Computed values

Compound, Space group, Case, Functional, Result
ZrTiSi4, #22, +1% axial strain in the [001] direction, DFT-PBEsol, "density of states within about 0.2 eV of the Fermi level 0.356 states/eV per atom; energy relative to the unstrained cell 1.795 meV/atom; uniaxial stress, positive in tension 3.727 GPa"
NaLiFe2O4, #74, -, DFT-r2SCAN, largest spin moment on one atom 4.090 μB